{"formula": "Mo((CH3)3CN)2 adsorbed on Si-terminated Mo3Si(110)", "xc": "rev-vdW-DF2", "Bader charge on the adsorbate (net) [e]": -1.16, "adsorption-induced work function change at a coverage of one adsorbate per 2.03 nm² [eV]": -0.62, "harmonic ν_max of the adsorbate [1/cm]": 3016}
{"formula": "amorphous Ga2O3", "case": "O atom (bonded to 3 Ga at 1.79 to 2.22 Å), defect-free, quenched sample 2", "xc": "HSE06 on r2SCAN geometries", "remark": "such values missed their lab check; a learned potential made the glass", "C_Q(¹⁷O) [MHz]": 5.94}
{"formula": "a 5-layer stack of WS2 in AbA BaB CbC BaB AbA stacking", "case": "sites lettered from the bottom, anions in capitals", "xc": "LDA", "remark": "not checked against measurements", "vertical distance between the adjacent surface atomic planes of layers 1 and 2, counted from the bottom [Å]": 2.948, "vertical distance between the adjacent surface atomic planes of layers 2 and 3, counted from the bottom [Å]": 2.942, "vertical distance between the adjacent surface atomic planes of layers 3 and 4, counted from the bottom [Å]": 2.942, "vertical distance between the adjacent surface atomic planes of layers 4 and 5, counted from the bottom [Å]": 2.948}
{"formula": "the gas-phase reaction Mo(MeCp)(CO)(NO) + Si(OH)(NH2)3 → MoH(OSi(NH2)3)(MeCp)(CO)(NO)", "case": "second reactant: a molecular model of a silanol on nitride; surface modeled: silicon nitride", "xc": "PBE0-D3(BJ)//ωB97X-D3(BJ)", "remark": "not checked against measurements", "activation enthalpy ΔH‡ at 298 K for the singlet pathway from isolated reactants [kJ/mol]": -30.5}
{"formula": "the gas-phase ion-pair formation e⁻ + Me2O → OCH3⁺ (rearranged) + CH3⁻ + e⁻", "case": "parent molecule: dimethyl ether", "xc": "PBE0-D3(BJ)//ωB97X-D3(BJ)", "remark": "not checked against measurements", "thermochemical threshold at 0 K [eV]": 10.79}
{"formula": "isolated H atom on suspended pristine monolayer h-BN", "xc": "rev-vdW-DF2 on r2SCAN+rVV10 geometries", "remark": "barely checked against measurements", "binding energy at the most stable site (relative to the free atom, positive if bound) [eV]": 0.07, "energy relative to ½ H2 (at its deepest site) [eV]": 2.35}
{"formula": "substrate-free HfO₂ film 8 cation layers thick, cut parallel to the (112) plane of the tetragonal P42/nmc crystal", "case": "indexed on a 3.6 × 3.6 × 5.2 Å cell, with 1 × (O replaced by NH) on each face per 36 Å² cell", "xc": "r2SCAN+rVV10", "remark": "not checked against measurements; it may have no barrier to the lower form; only metastable", "percent change in the distance between cation planes 1 and 2 with respect to the bulk (counting inward from each surface and averaging the two) [%]": -14.3, "percent change in the distance between cation planes 2 and 3 with respect to the bulk (counting inward from each surface and averaging the two) [%]": 8.1, "percent change in the distance between cation planes 3 and 4 with respect to the bulk (counting inward from each surface and averaging the two) [%]": -2.0, "percent change in the distance between cation planes 4 and 5 with respect to the bulk (counting inward from each surface and averaging the two) [%]": 2.2}
{"formula": "model native oxide of W: a-WO₃, 4.1 OH nm⁻²", "case": "reaction Ru(cymene)(chd) → Ru(cymene)* + chd (Ru(cymene)(chd) = (1,3-cyclohexadiene)(p-cymene)ruthenium), 1.46 nm² cell", "xc": "optB88-vdW//r2SCAN+rVV10", "remark": "r2SCAN+rVV10 missed its lab check on barriers; a lower path may exist; an electron probably moves on adsorption; from a constrained structure, not a true saddle; one patch of a glass that a learned potential made; the adsorbed molecule is an ion", "transition-state energy relative to the adsorbed state [eV]": 1.83}
{"formula": "tetragonal (P42/nmc) ZrO₂ co-doped with Gd on 6.25% and Ti on 3.12% of the cation sites, with compensating vacancies on 1.56% of the O sites", "case": "stress-free, one quasi-random Zr29Gd2TiO63 cell", "xc": "PBEsol", "remark": "the same calculation in r2SCAN+rVV10 missed its lab check", "mean static dielectric constant at fixed strain": 40.6, "lowest principal static dielectric constant at constant strain": 23.5, "intermediate principal static dielectric constant at constant strain": 45.1, "largest principal static dielectric constant at fixed strain": 53.2}
{"formula": "SiHOC(CH3)(CHC(CH3)(O)) adsorbed on Ru(0001)", "xc": "rev-vdW-DF2", "closest O(ads)–Ru(surf) contact [Å]": 2.05, "closest C(ads)–Ru(surf) contact [Å]": 2.21, "closest Si(ads)–Ru(surf) contact [Å]": 2.36, "max. C-C bond length (adsorbate) [Å]": 1.52, "maximum C–O bond distance in the adsorbate [Å]": 1.47, "oxygen–silicon bond length in the adsorbate [Å]": 1.77}
{"formula": "underdense amorphous InGaZnO₄ of density 5.53 g/cm³", "case": "O atom (bonded to 1 In, 1 Ga and 2 Zn; 3.01 Å from the defect) at an O vacancy (charge 0; the missing O was bonded to 2 In, 1 Ga and 1 Zn; nearest metals Ga at 1.4 Å, Zn at 1.6 Å, In at 2.5 Å, In at 2.9 Å and Ga at 3.1 Å)", "xc": "r2SCAN", "remark": "such values missed their lab check; a learned potential made the glass", "C_Q(¹⁷O) [MHz]": -1.99, "ηQ": 0.84}
{"formula": "Mo(100) with one Mo atom 4.6 Å below the surface replaced by Si", "xc": "BEEF-vdW on rescaled rev-vdW-DF2 geometries", "remark": "the same calculation in rev-vdW-DF2 missed its lab check on pure metals", "Si_Mo defect formation energy with chemical potentials from solid Si and solid Mo [eV]": -0.09}
{"formula": "bare, unpassivated (110) RuAl", "case": "Cl atom (bonded to Si, and to Ru of the surface; one of 2 alike) of intact adsorbed SiH2Cl2, coverage 1.00 per nm²", "xc": "PBEsol ΔSCF on r2SCAN+rVV10 geometries", "remark": "its lab check passed, but had no case like this; at best metastable, as a reacted form is lower", "Cl 2p3/2 core-level binding energy (CLBE, Fermi-level reference, aligned to one measured peak) [eV]": 200.53}
{"formula": "wurtzite CoO(0001) with 5.7 bridging OH per nm² (a model of cobalt's native oxide) versus methylated amorphous SiO2 (a model of SiOCH), with 2.8 Si-CH3 and 1.4 OH per nm²", "case": "initial uptake of bis(ethylcyclopentadienyl)ruthenium after the inhibitor acetic acid (100 Pa; a layer with a one-molecule gap in each cell wherever it stays, which leaves SiOCH with none), precursor at 10 Pa", "xc": "transition-state theory on rev-vdW-DF2//r2SCAN+rVV10 (no better than guessing on published processes)", "remark": "this method missed its lab check on sticking probabilities; first steps on ideal surfaces, not a film's selectivity; one patch of a glass that a learned potential made; the limits are for a further step that takes 1 s or no time; the slab may have a lower form; this approach missed its lab check on selectivity; this method nearly closes the oxide's gap; uptake on SiOCH may be too high; uptake on oxidised Co may be too low", "lower limit of log10(uptake rate on oxidized Co / uptake rate on SiOCH) at 150 °C": -5.2, "log10 of the oxidized-Co/SiOCH uptake rate ratio, upper limit, at 150 °C": -2.3}
{"formula": "atomic N adsorbed on α-cristobalite SiO2(101) with 4.9 single silanols per nm²", "case": "coverage 0.61 per nm²", "xc": "r2SCAN+rVV10", "remark": "at best metastable, as a reacted form is lower in r2SCAN+rVV10; a bond of the surface opens", "E_def,surf [eV]": 4.06, "adsorbate-slab interaction energy, excluding deformation energies [eV]": -4.33, "change in nonlocal dispersion energy on adsorption [eV]": -0.11, "ΔZPE_ads [eV]": 0.10, "highest-frequency harmonic mode of the adsorbate [1/cm]": 1133}
{"formula": "a free-standing (001) film of 6 cation layers cut from anatase (I41/amd) TiO2", "case": "2×2 cell, with 1 NH3 taken up on each face per 57 Å² cell", "xc": "LDA on r2SCAN+rVV10 geometries", "remark": "not checked against measurements; these methods wrongly put other TiO2 phases below rutile", "energy relative to bulk rutile (P42/mnm) and isolated NH₃ at 0 K [meV per cation]": 228.3, "E_bulk(parent crystal) − E_bulk(rutile, P42/mnm) [meV per cation]": -35.8}
{"formula": "the gas-phase dissociative electron attachment e⁻ + FeI2(CO)3 → FeI(CO)3 + I⁻", "xc": "B2GP-PLYP-D3(BJ)//ωB97X-D3(BJ)", "remark": "not checked against measurements; a ground state's spin is unsure", "thermochemical threshold at 0 K [eV]": -2.04}
{"formula": "an O vacancy near the interface of amorphous HfO2 on amorphous In3GaZn2O8", "case": "2.0 Å into the amorphous In3GaZn2O8 from interface 2, total charge +2, reaction: H in the O vacancy + H on a nearby anion → the vacancy + H2", "xc": "r2SCAN + transition-state theory with a kT/h prefactor", "remark": "one path at one site in one model; not checked against measurements", "lg(kf/s⁻¹), ZPE-corrected, at 125 °C": -2.4, "lg(kf/s⁻¹), ZPE-corrected, at 400 °C": 4.1}
{"formula": "NiSi", "sg": "Pnma, orthorhombic", "case": "Si_Ni", "xc": "PBEsol + dilute-defect thermodynamics with r2SCAN vibrations", "remark": "not checked against measurements", "log10 ceq (per lattice site) at 400 °C, stoichiometric composition": -15.1, "log10 of the equilibrium defect concentration per lattice site at 400 °C with 0.2 at.% excess Ni": -25.6, "log10 of the equilibrium defect concentration per lattice site at 400 °C with 0.2 at.% excess Si": -2.9}
{"formula": "Al₃Sc", "sg": "Pm3̄m, cubic", "case": "Mo_Al", "xc": "r2SCAN", "net Bader charge of molybdenum [e]": -1.32, "Mo magnetic moment [μB]": 0.0, "relaxation volume [Å3]": 2.6, "closest Mo-Al contact [Å]": 2.79, "closest Mo-Sc contact [Å]": 2.92}
{"formula": "a-In–Ga–Zn–O with cation ratio In:Ga:Zn = 1:1:4", "case": "O atom (bonded to 1 In, 1 Ga and 1 Zn; to 1 In, 1 Ga and 2 Zn without the defect; 1.99 Å from the defect) at interstitial H (charge -1; as a hydroxyl; nearest metals Zn at 2.5 Å, In at 2.5 Å, Zn at 2.6 Å, Zn at 2.6 Å and In at 2.7 Å)", "xc": "r2SCAN", "remark": "such values missed their lab check; a learned potential made the glass; it may ionize in a larger cell; metals trap two of the electrons, and in HSE06 such forms are almost never as stable as charge +1; includes a lasting rearrangement of the glass", "C_Q(¹⁷O) [MHz]": 4.24, "ηQ": 0.13}
{"formula": "reaction Pt(Cp)* → Pt(cyclo[CCHCHCHCH])* + H* on Si-terminated PtSi(011) (axes b < a < c)", "xc": "RPBE//rev-vdW-DF2", "remark": "this method puts whole depositions too far uphill", "energy change of the surface reaction, each species adsorbed on its own [eV]": -0.18}
{"formula": "C on Si's site near the interface of nitrided SiO2 on 4H-SiC(11-20)", "case": "2.3 Å into the 4H-SiC from interface 2, at a site bonded to 3 C + 1 N", "xc": "HSE06", "remark": "one site in one model; shallow levels aren't counted", "equilibrium defect charge for any Fermi-level position in the band gap of 4H-SiC [e]": 0.00}
{"formula": "the aqueous cleavage of the Si-O bond of Si(OH)3-OCH3 (a cluster model of deposited SiO2) by water", "case": "3 further explicit waters, in pure water, associative path", "xc": "DLPNO-CCSD(T)/CBS//B3LYP-D4 plus ωB97M-V/SMD solvation", "remark": "this method missed its lab check", "ΔG‡(25 °C, largest rise from reactants or any earlier minimum) [kJ/mol]": 96.4, "log10 of the pseudo-first-order Eyring rate constant per bond in s⁻¹ at 25 °C in pure water": -4.1}
{"formula": "SiH(CH₃)₃* on F-precovered Ir(111), 11.6 F nm⁻²", "case": "1.03 nm² cell", "xc": "rev-vdW-DF2", "remark": "an adsorbed state may be short-lived", "closest H(ads)–Ir(surf) contact [Å]": 1.67, "carbon–silicon bond length in the adsorbate [Å]": 1.85, "silicon–hydrogen bond length in the adsorbate [Å]": 1.74}
{"formula": "gas-phase dissociative electron attachment e⁻ + BH2(NHMe) → BH2 + NHMe⁻", "xc": "r2SCAN-D4//ωB97X-D3(BJ)", "remark": "not checked against measurements", "thermochemical threshold at 0 K [eV]": 5.30}
{"formula": "hydroxylated α-Al2O3(0001), with 5.1 terminal OH and 5.1 bridging OH per nm²", "case": "etch step *Al + *OH + HF(g) → *Al-F + H2O(g) (HF turning OH into H2O), 1.37 nm² cell", "xc": "r2SCAN+rVV10", "transition-state Bader charge of the reacting Al atom [e]": 2.59, "transition-state Bader charge of the reacting O atom [e]": -1.36, "transition-state Bader charge of the reacting F atom [e]": -0.80, "transition-state Bader charge of the reacting H atom [e]": 0.68}
{"formula": "Sb substituting for one Co atom at a depth of 0.7 Å in Si-terminated CoSi₂(111)", "case": "Sb relaxes off the site", "xc": "BEEF-vdW on rescaled rev-vdW-DF2 geometries", "remark": "the same calculation in rev-vdW-DF2 missed its lab check on pure metals; the thin clean slab is slightly more stable with its upper planes slid; reference state: metastable, as a structure with a displaced host atom lies lower", "seg. energy (ref. like site at depth 3.8 Å, negative favors this site) [eV]": -2.75}
{"formula": "CO2 adsorbed on Si-terminated ZrSi2(021) (axes c < a < b)", "xc": "detailed balance with unit sticking on optB88-vdW//rev-vdW-DF2", "remark": "the same calculation in rev-vdW-DF2 missed its lab check on binding energies", "log10 k_des(200 °C) in s⁻¹": 8.2, "log10 k_des(300 °C) in s⁻¹": 9.7, "log10 k_des(400 °C) in s⁻¹": 10.7}
{"formula": "SiO₂/Si₃N₄", "case": "O atom (bonded to 2 Si at 1.67 to 1.68 Å and 1 Na at 2.56 Å; bonded to the added Na; 4.1 Å into the amorphous SiO2 from the interface) at interstitial Na (charge +1; 2.9 Å into the amorphous SiO2 from the interface) in a stack", "xc": "PBEsol ΔSCF on HSE06 geometries", "remark": "atoms' shifts narrowly missed their lab check; one small model of the interface", "O 1s CLS vs. mean BE inside defect-free a-SiO₂ [eV]": 1.02, "initial-state O 1s CLS vs. the mean line of the defect-free a-SiO₂ interior [eV]": 1.31, "O 1s final-state shift, referenced to the mean peak position in the interior of the pristine amorphous SiO₂ [eV]": -0.29}
{"formula": "isolated neutral Zn–Os atom pair", "case": "lowest electronic state found, classical scattering by the repulsive part of the potential, Zn striking Os at rest, by laboratory energy", "xc": "scalar-relativistic r2SCAN", "remark": "not checked against measurements", "nuclear stopping cross-section Sn(E) at E = 134 eV [eV Å²]": 225, "nuclear stopping cross-section Sn(E) at E = 403 eV [eV Å²]": 434, "nuclear stopping cross-section Sn(E) at E = 1344 eV [eV Å²]": 833, "nuclear stopping cross-section Sn(E) at E = 4031 eV [eV Å²]": 1420}
{"formula": "Si-I", "case": "Tcᵢ, in its lowest form at each charge", "xc": "r2SCAN", "relaxation volume in charge state +1 with the Fermi level at the valence band maximum [Å3]": 2.0, "ΔV_rel (q = +1, EF = EC) [Å3]": -0.8, "sensitivity of the defect formation energy to biaxial tensile strain in the (001) plane, charge state +1, electron chemical potential at the VBM [meV/%]": -16, "dE_f/dε (uniaxial stress ∥ [110], tensile ε > 0, q = +1, EF = E_VBM) [meV/%]": -7}